crystal  symmetry  system  theory  remark  surface formation energy [J/m²]
Ba3Al2Si2  Immm  (010) surface, 7.5 Å film  PBE  doubtful: it includes the strain energy of another functional's geometry  0.89